Computed values

rhombohedral Li7O6Ta [R3], Mn at the Li position (site 1 of 3), on 1 of 14 sublattice sites by r2SCAN+rVV10 → substitution energy 3.4 eV
TiIrO4, (110) film, about 9 Å thick ({100} on the underlying tetragonal axes) by DFT-PBEsol → work function 6.6 eV
tetragonal Ru8Sc2Ta5V [I4/mmm] by DFT-PBEsol → bulk modulus 241 GPa
orthorhombic AgAlZr [Cmcm], (010) slab, d_slab = 8.0 Å by DFT-HSE06 → work function 4.4 eV
rhombohedral AsCs4I [R-3m], neutral vacant Cs site (next to 1 As), periodic cell with 24 atoms by DFT-PBEsol → density of states within about 0.4 eV of the Fermi level 0.866 states/eV per atom
rhombohedral BiLa3O6 [R-3], Sr at the La position, on 1 of 12 sublattice sites by DFT-PBEsol → lattice constant a 10.20 Å, lattice constant c 11.79 Å, mean distance from the doped site to its 6 nearest neighbours 2.523 Å, change in volume per atom -0.272 %
monoclinic ordered Mg0.25Cd0.75Te [Pm], neutral vacant Cd site (site 3 of 3), periodic cell with 32 atoms by TASK (remark: doubtful: the moment doesn't fit the electron count, so bands are partly filled on this k-mesh) → net spin moment of the cell 1.243 μB, largest spin moment on one atom 0.170 μB
cubic BiInSn [F-43m], (110) slab, d_slab = 5.2 Å by DFT-PBEsol → density of states within about 0.2 eV of the Fermi level 0.435 states/eV per atom